The band of the O-H stretch of weakly hydrogen-bonded OH bonded to Si (the higher in wavenumber of 2 such; 3 modes per cell) at the reacting site after the step O-SiMe3* + [AlMe2(OiPr)]2 → O-Al2Me3(OiPr)2* + SiMe4 (earlier: SiMe3(NMe2) binds at O-H and loses NMe2 as HNMe2) on α-cristobalite SiO₂(101) surface with 4.9 single silanol groups per nm² (1.6 nm² cell) was studied in r2SCAN+rVV10 (remark: the product may have lower forms), where its mean length of the stretching bonds equals 0.965 Å, its Cartesian force constant between the bond's two atoms (along the bond) equals 48.4 eV/Å² and its hydrogen-bond length from H to C or O equals 2.44 Å.